First-principles data

crystal, space group, functional, remark, result
RuSb2(110) deposited on Si2N2O(010), -, r2SCAN+rVV10, -, work of separation 1.28 J/m²; shortest distance across 2.19 Å; interface dipole -0.639 eV
AlOCl/PdSe2 vdW heterojunction, -, r2SCAN+rVV10 with HSE06 band edges, this method failed a lab check: barrier for holes, hole barrier from the lower sheet into the upper 2.95 eV
Ir2B, P63/mmc, r²SCAN, -, magnetic moment 0.00 μB per atom
PtTe2(0001) deposited on Cu3AsS4(010), -, r2SCAN+rVV10, -, shortest distance across 2.75 Å; interface dipole -0.303 eV
P63/mcm Zr5Al3C(10-10) on F-43m GaAs(110), -, r2SCAN+rVV10 with HSE06 band edges, this method failed a lab check: a barrier's change between two metals on one substrate, electron barrier 0.486 eV; hole barrier 0.819 eV
La(001) bonded to YF3(111), -, r2SCAN+rVV10 with HSE06 band edges, -, electron barrier 2.63 eV
InP/In0.8125Al0.1875P on InP(001), -, HSE06 + spin-orbit coupling, -, electron barrier from the first layer into the second 0.250 eV; hole barrier from the first layer into the second 0.0411 eV; calculated first layer's gap 1.38 eV; calculated second layer's gap 1.68 eV
Os(0001) bonded to LiTaO3(10−10), -, r2SCAN+rVV10, -, spacing 2.13 Å
Cu2HgSiTe4(001) deposited on hexagonal MoTe2(0001), -, r2SCAN+rVV10, -, work of separation 0.337 J/m²; shortest distance across 2.63 Å; interface dipole 0.347 eV
MgCu2(100) deposited on TiN(100), -, r2SCAN+rVV10, -, work of separation 1.87 J/m²; shortest distance across 1.89 Å; contact potential 1.47 eV
AlSb(110) deposited on ZrS2(0001), -, r2SCAN+rVV10, -, work of separation 0.199 J/m²; shortest distance across 2.34 Å; interface dipole -0.819 eV
O12 Sc6 Se1(0001) surface, R-3, r²SCAN, -, semilocal ionisation energy 7.20 eV; semilocal electron affinity 3.85 eV
Li3P(0001) with a Ta(110) overlayer, -, r2SCAN+rVV10 with HSE06 band edges, this method failed a lab check: a barrier's change between two metals on one substrate, electron barrier -0.294 eV; hole barrier 1.58 eV
MoSTe/MoSi2N4 vdW heterojunction, -, HSE06 with r2SCAN's spin-orbit shift, -, calculated lower sheet's gap 2.40 eV; calculated upper sheet's gap 1.49 eV
"AuZn(100) deposited on MgSe2(100), lattice match 2", -, r2SCAN+rVV10, this method failed a lab check: work of separation, work of separation 1.72 J/m²
Cu1 Ge2 Zr1(103) surface, P4/nmm, r²SCAN, -, surface energy 1.53 J/m²